{"formula": "amorphous InGaZnO4 (cooled at 270 K/ps)", "case": "Zn atom (bonded to 4 O; 2.28 Å from the defect) at interstitial H (charge -1; as a hydroxyl; nearest metals Zn at 2.3 Å, In at 2.5 Å, In at 2.6 Å, In at 2.7 Å and In at 2.9 Å)", "xc": "DFT (r2SCAN)", "remark": "such values missed their lab check; a learned potential made the glass; metals trap two of the electrons, and in HSE06 such forms are almost never as stable as charge +1", "nuclear quadrupole coupling constant C_Q of ⁶⁷Zn [MHz]": 27.7, "EFG tensor asymmetry": 0.44}